First-principles data

With PBE0-D3(BJ)//ωB97X-D3(BJ), we obtain for the unimolecular decomposition of CHF2OCH3(g) to CHF2OCH2(g) and H(g) (parent molecule: difluoromethyl methyl ether) (remark: not checked against measurements) a bond dissociation energy (BDE) at 0 K of 4.08 eV. With harmonic transition-state theory on RPBE//rev-vdW-DF2, we obtain for AlBr2Cl(ads) → AlBrCl(ads) + Br(ads) on Al-terminated Al3Ti(110) a log10 of the forward rate coefficient in s⁻¹ at 200 °C of 11.1, a log10 of the forward rate coefficient in s⁻¹ at 300 °C of 11.3, a log10 of the forward rate coefficient in s⁻¹ at 400 °C of 11.5, a log10(k_rev/s⁻¹) at 300 °C, per site at unit coverages of 11.0 and a log10 of the reaction probability per incident gas molecule at 300 °C of 0.0.